Sc₂Fe₂GeSiC in Cm, No. 8 by r2SCAN → total magnetic moment per atom 0.00 μ_B/atom
C₂₂H₃₂Cl₂Cu₂N₆O₁₀ in P1̄, No. 2 by r2SCAN+rVV10 → total magnetic moment per atom 0.00 μ_B/atom
Rh2CoGa in P4/mmm by r2SCAN → total magnetic moment per atom 0.80 μ_B/atom
ordered Hf₀.₅Ti₁.₅Mn in P4/mmm, No. 123 by r2SCAN → total magnetic moment per atom 0.42 μ_B/atom
hafnium zirconium cobalt silicide (Hf₂ZrCo₂Si₃) in Cmcm, No. 63 by r2SCAN → total magnetic moment per atom 0.18 μ_B/atom
barium manganese bromide (BaMnBr₆) in C2/c, No. 15 by r2SCAN+U+rVV10 → total magnetic moment per atom 0.38 μ_B/atom
CuMg6CoO8 in P4/mmm by r2SCAN+U → total magnetic moment per atom 0.06 μ_B/atom
CoCr(PO₄)₂ in P2₁/m, No. 11 by r2SCAN+U → total magnetic moment per atom 0.08 μ_B/atom